Formula	Case	Theory	Remark	Result
amorphous SiO2 with 4.1 OH per nm²	reaction O-[C3H9Si]* + WF6 → O-WF5* + [C3H9Si]F at a full inhibitor layer of (dimethylamino)trimethylsilane (bound by SiMe3(NMe2) + H* → SiC3H9* + C2H7N; 2.8 per nm²), less one molecule per cell,, 1.45 nm² cell	HSE06-D3(BJ)//r2SCAN+rVV10	not checked against measurements; one patch of a glass that a learned potential made; the slab has a lower form	transition-state energy relative to the separated reactants 1.69 eV; activation energy Ea referenced to the adsorbed state 2.16 eV; energy change of reaction from isolated reactants to adsorbed products -0.67 eV; ΔEr for non-interacting reactants going to non-interacting products -0.14 eV
interstitial H near the interface of amorphous HfO2 on amorphous Al2O3	4.6 Å into the amorphous Al2O3 from interface 2, bonded to 1 O at charge +1, bonded to 2 Al at charge -1	r²SCAN	one site in one model; shallow levels aren't counted	preferred charge state for a Fermi level at the valence band top of amorphous HfO2 1 e; q at EF = E_CBM of amorphous HfO2 -1 e